First-principles data

1. WCrMn4 (F-43m), copper-for-chromium substitution (Cu_Cr), 1 out of 4: LDA density of electronic states g(E) within roughly 0.4 eV on either side of the Fermi level 1.307 states/eV per atom, net magnetic moment of the simulation cell (spin only) 0.004 μB, highest spin moment of any atom 0.003 μB
2. InGa7N7As (Pm), neutral missing nitrogen atom (v_N) (site 6 of 7), 32-atom host supercell: GGA-PBEsol density of electronic states g(E) within roughly 0.4 eV on either side of the Fermi level 0.084 states/eV per atom
3. La14YAl (P4/mmm), neutral missing lanthanum atom (v_La) (site 3 of 5), 32-atom host supercell: r²SCAN+rVV10+SOC density of electronic states g(E) within roughly 0.4 eV on either side of the Fermi level 1.439 states/eV per atom
4. Y5InAl2 (Fmmm), neutral missing yttrium atom (v_Y) (9-fold site), 32-atom host supercell: LDA density of electronic states g(E) within roughly 0.4 eV on either side of the Fermi level 1.150 states/eV per atom
5. BaW4O12 (Im-3m), P substituting for O, 1 in 24: r²SCAN density of electronic states g(E) within roughly 0.4 eV on either side of the Fermi level 0.180 states/eV per atom
6. BaPt2Zn4 (P4_2/mnm), palladium-for-platinum substitution (Pd_Pt), 1 out of 8: HSE06 density of electronic states g(E) within roughly 0.4 eV on either side of the Fermi level 0.240 states/eV per atom
7. Co2PtNi2Al5 (P4mm), neutral missing aluminum atom (v_Al) (next to 4 Co and 4 Ni), 40-atom host supercell: GGA-PBEsol density of electronic states g(E) within roughly 0.4 eV on either side of the Fermi level 0.457 states/eV per atom
8. Sn2GeSi2 (P-1): HSE06 density of electronic states g(E) within roughly 0.4 eV on either side of the Fermi level 0.034 states/eV per atom
9. MgScAu2Si2 (Amm2), aluminum-for-silicon substitution (Al_Si), 1 out of 8: HSE12 density of electronic states g(E) within roughly 0.4 eV on either side of the Fermi level 0.265 states/eV per atom
10. Cu3SbS4 (P-43m), As substituting for S, 25% As: GGA-PBEsol density of electronic states g(E) within roughly 0.4 eV on either side of the Fermi level 0.428 states/eV per atom
11. L10 NiFe (P4/mmm): r²SCAN density of electronic states g(E) within roughly 0.4 eV on either side of the Fermi level 0.573 states/eV per atom, spin polarization ratio near the Fermi energy -56.56 %, highest spin moment of any atom 2.859 μB; vs experiment: Fe0.5Ni0.5 (alloy, Fm-3m): ordered moment 2.6 μB (for Fe, neutron diffraction and magnetometry)
12. SrCaPtAl (R3m), gold-for-platinum substitution (Au_Pt), 25% Au doping: HSE06 density of electronic states g(E) within roughly 0.4 eV on either side of the Fermi level 0.661 states/eV per atom